First-principles data

Q: What does B3LYP-D4/C-PCM with 12 explicit outer waters give for [ZnCl2(H2O)2](aq) (tetrahedral, spin multiplicity 1)?
A: The average zinc–chlorine bond length is 2.282 Å, the average Zn–Ow bond distance is 2.026 Å, the number of solute–H···OH₂ hydrogen bonds to the outer waters is 4 and the number of solute–outer water hydrogen bonds with the solute as acceptor is 4.